InO₄Ta in Cmmm, no. 65, under uniaxial strain of +2% in the [100] direction
functional: PET-OMat-S (machine-learned potential)
mean lattice thermal conductivity at 300 K: 10.88 W/(m K)
mean lattice thermal conductivity at 300 K with a single isotope of each element: 10.89 W/(m K)

Ba2ScSbO6 in Fm-3m, +0.75% biaxial strain in the (001) plane
functional: DFT (PBEsol)
volume: 14 Å³/atom

LaLuCu2O2Se2 in P4mm, +2% biaxial strain in the (100) plane
functional: r²SCAN+D4
static permittivity: 23

CuAl2-type AgIn₂, P = 0.5 GPa
functional: DFT-LDA
density of states within about 0.2 eV of the Fermi level: 0.402 states/eV per atom